crystal	space group	case	method	Seebeck coefficient S at T = 300 K and doping concentration 1e+18 cm⁻³ [uV/K]	Seebeck coefficient S at T = 300 K and doping concentration 1e+19 cm⁻³ [uV/K]	Seebeck coefficient S at T = 300 K and doping concentration 1e+20 cm⁻³ [uV/K]	Seebeck coefficient S at T = 300 K and doping concentration 1e+21 cm⁻³ [uV/K]
BaBeSiO4	Cm, no. 8	holes in the valence band	r²SCAN + spin-orbit coupling	679	481	287	118